Q: What does MACE-MPA-0 (machine-learned potential) give for zinc-blende gallium phosphide (+2.4% biaxial strain in the (001) plane, other dimensions held)?
A: The softest optical mode frequency at q = 0 (negative if unstable) is 310.1 cm-1.

Task: estimate the PET-OMAD-S (machine-learned potential) result for ZrTaW2N4 in R-3m.
Answer: softest optical mode frequency at q = 0 (negative if unstable) -96.43 cm-1

Q: What does RPBE+D3 give for griceite (lithium fluoride) (+1% biaxial strain in the (001) plane, other dimensions held)?
A: The softest optical mode frequency at q = 0 (negative if unstable) is 220.3 cm-1, the orientationally averaged electronic relative permittivity ε_r,∞ is 1.988, the orientationally averaged refractive index in the long-wavelength limit is 1.410 and the linear birefringence (e-ray index minus o-ray index) is 0.000.
Measurements on unstrained LiF (Fm-3m) find an electronic permittivity of 1.91 and a refractive index of 1.39 (visible spectrum).

Task: estimate the DFT-PBEsol result for Ge3SiO8 in C2/m.
Answer: softest optical mode frequency at q = 0 (negative if unstable) 167.8 cm-1, orientationally averaged electronic relative permittivity ε_r,∞ 4.124 and orientationally averaged refractive index in the long-wavelength limit 2.031

Q: What does MACE-MPA-0 (machine-learned potential) give for GaAlPSb in P3m1?
A: The softest optical mode frequency at q = 0 (negative if unstable) is 65.74 cm-1.

Task: estimate the MACE-MPA-0 (machine-learned potential) result for Sr2ScTaO6 in P4/mmm.
Answer: softest optical mode frequency at q = 0 (negative if unstable) -87.74 cm-1

Task: estimate the PET-OMAD-S (machine-learned potential) result for tetragonal strontium tungstate (at 6 GPa).
Answer: softest optical mode frequency at q = 0 (negative if unstable) 58.47 cm-1

Task: estimate the PET-OMat-S (machine-learned potential) result for rhombohedral WTiSi2 in R-3m, No. 166.
Answer: softest optical mode frequency at q = 0 (negative if unstable) 109.7 cm-1

Q: What does DFT-PBEsol give for trigonal Ga2AlN3 in P3m1, No. 156 (+0.8% uniaxial strain along [0001])?
A: The softest optical mode frequency at q = 0 (negative if unstable) is 121.4 cm-1, the orientationally averaged electronic relative permittivity ε_r,∞ is 5.427, the orientationally averaged refractive index in the long-wavelength limit is 2.330 and the linear birefringence (e-ray index minus o-ray index) is 0.006.

Task: estimate the DFT-PBEsol result for γ-germanium nitride (+1.5% biaxial strain in the (001) plane).
Answer: softest optical mode frequency at q = 0 (negative if unstable) 136.3 cm-1

Task: estimate the MACE-MPA-0 (machine-learned potential) result for Ti3Al in Fm-3m.
Answer: softest optical mode frequency at q = 0 (negative if unstable) 159.5 cm-1

Task: estimate the SCAN result for rhombohedral YAlO3 (yttrium orthoaluminate) in R32, No. 155.
Answer: softest optical mode frequency at q = 0 (negative if unstable) 129.3 cm-1

Task: estimate the rigid-ion Morse (force field) result for tetragonal Sr2TiSnO6 in P4/mmm, No. 123 (on the lattice of Ba2TiSnO6).
Answer: softest optical mode frequency at q = 0 (negative if unstable) 66.56 cm-1

Q: What does DFT-PBEsol give for cuprite (cuprous oxide) (+1.5% uniaxial strain along [110])?
A: The softest optical mode frequency at q = 0 (negative if unstable) is 61.47 cm-1.

Task: estimate the DFT-PBE result for cubic VFeSb (on the lattice of NbFeSb).
Answer: softest optical mode frequency at q = 0 (negative if unstable) 172.0 cm-1

Q: What does DFT-r2SCAN give for a 2D sheet of Al4TeSe2S (+4% uniaxial strain in its plane, at right angles to a shortest lattice vector)?
A: The softest optical mode frequency at q = 0 (negative if unstable) is 62.18 cm-1.